compound & space group & case & functional & work function Φ [eV] \\
\hline
rhombohedral Cu7Al & R-3m, No. 166 & (11-20) facet, film thickness 6.4 Å & DFT (PBEsol) & 4.4 \\